Calculations on Zn at the Rh(111)/TaN(0001) coincidence interface with N-terminated WC-type TaN (A = 1.00 nm² per solute, coincidence lattice of 16:13 surface meshes, azimuthal rotation 13.9°, TaN strained by 1.5% and 1.5%) with RPBE (remark: the same calculation in r2SCAN missed its lab check; an idealized interface, with no sites tried inside the TaN; the fracture surfaces are metastable) yield a Δ(2γ_int) per solute atom in the Rice-Wang model, solute on the Rh fracture surface (negative = embrittling) of -0.12 eV.
With r2SCAN, we obtain for Cl substituting for N at the Σ5 (210)[001] symmetric tilt grain boundary in rock-salt TiN (one impurity atom per 0.80 nm²) (remark: not checked against measurements; may not be fully relaxed) a Δ(2γ_int) per solute atom in the Rice-Wang model, solute at its most stable site on either fracture surface (negative = embrittling) of -2.35 eV, a segregation-induced change in ideal work of fracture per unit area, solute at its most stable site on either fracture surface of -0.47 J m⁻² and a fracture-surface segregation energy, lowest over the sites of both surfaces, relative to substitutional solute in bulk TiN (negative = attractive) of -5.06 eV.
With PBEsol, we obtain for the Sb-for-Si substitution at the coincidence interface of Ru(0001) on tetragonal MoSi<sub>2</sub>(110) (1 solute per 1.24 nm², 7:19 surface unit cell match, twist angle 4.2°, Ru strain 1.6% and 1.3%) (remark: the same calculation in r2SCAN missed its lab check; an idealized interface, with no sites tried inside the Ru; the conductor would break within itself first) a Δ(2γ_int) per solute atom in the Rice-Wang model, solute on the Ru fracture surface (negative = embrittling) of -2.09 eV.
Calculations on Pd at the Σ13 (431)[-111] symmetric tilt grain boundary in fcc Cu (one solute atom per 0.98 nm²) with r2SCAN (remark: only its sign was checked against measurements) yield a Rice-Wang strengthening energy per solute atom (positive = strengthening, negative = embrittling), solute left at its as-cleaved site of 0.24 eV and a ΔW<sub>sep</sub> (solute at its as-cleaved surface site) of 0.04 J m⁻².
With RPBE, we obtain for gallium segregated at the Ru(0001)∥O-terminated α-quartz SiO<sub>2</sub>(0001) coincidence interface (A = 0.82 nm² per solute, coincidence lattice of 13:4 surface meshes, azimuthal rotation 13.9°, SiO<sub>2</sub> strained by -0.9% and -0.9%) (remark: the same calculation in r2SCAN missed its lab check; an idealized interface, with no sites tried inside the SiO2; the fracture surfaces are metastable; the bare oxygen-rich face may have a lower form) a Δ(2γ_int) per solute atom in the Rice-Wang model, solute on the Ru fracture surface (negative = embrittling) of -0.68 eV.
Calculations on Bi impurity in the Σ5 (001) twist GB of bcc Mo (one impurity atom per 0.99 nm²) with r2SCAN (remark: only its sign was checked against measurements) yield a Δ(2γ_int) per solute atom in the Rice-Wang model, solute at its most stable site on either fracture surface (negative = embrittling) of -3.63 eV and a segregation-induced change in ideal work of fracture per unit area, solute at its most stable site on either fracture surface of -0.59 J m⁻².
With RPBE+D4, we obtain for the Mo(110)/double-layer graphene coincidence interface containing Re (area per solute 1.12 nm², commensurate at 16:22 surface cells, twist angle of 6.2°, in-plane strains of -0.1% and -2.6% in the graphene) (remark: the same calculation in r2SCAN missed its lab check; an idealized interface, with no sites tried inside the graphene; its dispersion energy is unsure; its electronic state is unsure) a Rice-Wang strengthening potency per solute atom for solute remaining on graphene after fracture (negative for an embrittler) of 7.57 eV.
With RPBE, we obtain for Zr at the Rh/TiN coincidence phase boundary with (111) planes facing each other and Ti-terminated TiN (A = 1.00 nm² per solute, coincidence lattice of 16:13 surface meshes, azimuthal rotation 13.9°, TiN strained by -0.4% and -0.4%) (remark: the same calculation in r2SCAN missed its lab check; an idealized interface, with no sites tried inside the TiN; the conductor would break within itself first) a Δ(2γ_int) per solute atom in the Rice-Wang model, solute on the Rh fracture surface (negative = embrittling) of -0.16 eV.